Ru2Co (C2/c) was studied in DFT (r2SCAN), where its volume equals 12.6 Å³/atom.

Within DFT (PBEsol), PdSr (Cmcm, No. 63) is found to have a volume of 26.1 Å³/atom.

Within DFT (PBEsol), GaAlNSb (Cc) is found to have a mean electron effective mass of 0.08 m_e.

AgAlS2 (P-4m2) (at 1 GPa) was studied in r²SCAN+D3(BJ)-ATM, where its static dielectric constant equals 7.4.

LiMoNaO4 (I-4, No. 82) was studied in DFT (r2SCAN), where its lattice constant a equals 5.225 Å, its lattice constant c equals 8.180 Å, its density equals 2.823 g/cm³ and its mean distance to the nearest neighbour equals 1.879 Å.

Within HISS, Li2CdSnSe4 (I-42m) is found to have a calculated band gap of 2.66 eV. In experiments on Li2CdSnSe4 (orthorhombic), the band gap is 2.2 eV.

BaO12Sn4Sr3 (P4/mmm, No. 123) was studied in rigid-ion Morse (force field), where its volume equals 13.6 Å³/atom.

Within MACE-MPA-0 (machine-learned potential), Cd4S2SeTe (Cm, No. 8) is found to have a bulk modulus of 42 GPa.

Cu3Ru5 (P-6m2, No. 187) (at the lattice parameters of Ru5Pt3) was studied in PBEsol+SOC, where its calculated band gap equals 0.00 eV.

Within DFT (r2SCAN), fluorite-type LaH2 (Fm-3m) (+2% biaxial strain in the (110) plane) is found to have an electron-phonon coupling constant λ of 0.274 and an electrons' mean free path at 300 K of 7.545 nm.

Within DFT-LDA, NiAgC4N4 (Cmcm) (remark: doubtful: it includes the strain energy of another functional's geometry) is found to have a formation energy of 0.54 eV/atom.

Within DFT (PBEsol), CdGeO3 (R-3) (on the lattice of ZnGeO3) (remark: without LO-TO splitting) is found to have a highest zone-center phonon frequency of 783 cm-1.